First-principles data

In the lab, Fe3O4 (cubic, Fd-3m) shows a saturation moment per atom of 0.571 μB. r2SCAN+U gives Fe₃O₄ (space group P2/m, #10) a magnetic moment per atom of 0.7 μB per atom.
r2SCAN+U+rVV10 predicts that Mn₃Tl₆Br₁₄ (space group P1, #1) has a magnetic moment per atom of 0.2 μB per atom.
r2SCAN+U+rVV10 gives Mn₂HgK₃Cl₉ (space group P3̄m1, #164) a magnetic moment per atom of 0.0 μB per atom.
r2SCAN+rVV10 predicts that TiCoRb₂S₄ (space group Fddd, #70) has a magnetic moment per atom of 0.0 μB per atom.
r2SCAN meta-GGA predicts that IrIn₃Na₃O₈ (space group R3̄m, #166) has a magnetic moment per atom of 0.1 μB per atom.
r2SCAN meta-GGA predicts that Co₃CrHf₂ (space group R3̄m, #166) has a magnetic moment per atom of 0.9 μB per atom.
r2SCAN meta-GGA gives Ga₂Ba₅As (space group I4/mcm, #140) a magnetic moment per atom of 0.3 μB per atom.
r2SCAN+rVV10 gives NpAgK₂Cl₈ (space group P2/m, #10) a magnetic moment per atom of 0.2 μB per atom.